* α-lithium boron nitride: DFT-HSE06 calculated band-gap energy 4.69 eV
* CaBrCl (Pmn21): r2SCAN+rVV10 ΔE$_{f}$ -2.54 eV/atom
* Li$_{2}$PtZnGa$_{2}$ (P$\bar{3}$m1): DFT-r2SCAN bulk modulus B 89 GPa
* Li$_{3}$NbPd$_{2}$ (P4/mmm): r2SCAN, for the best-conducting or the mean polarisation E$_{pl}$ of the lowest plasmon mode (best-conducting or average polarization) 9.93 eV